crystal & system & functional & remark & result \\
\hline
periclase (MgO) & Na(i) diffusion, path: the lowest for long-range travel, charge +1 & DFT-PBEsol & a rival form or path lies close; not checked against measurements & lowest principal value of the migration dipole tensor, P_saddle − ⟨P_ground⟩ with the ground state averaged over its orientations (positive when it dilates the lattice) -15.6 eV; intermediate principal component of the activation elastic dipole, saddle point minus orientation-averaged ground state (positive if it expands the crystal) 9.2 eV; highest principal value of the activation elastic dipole tensor (saddle point minus orientation-averaged ground state, positive for expansion) 12.2 eV \\
CH adsorbed on Hf/N-terminated HfN(100) & - & RPBE//rev-vdW-DF2 & the same calculation in rev-vdW-DF2 missed its lab check; the program warned about an electronic state & E_f (vs. CH4(g), H2(g)) 2.53 eV \\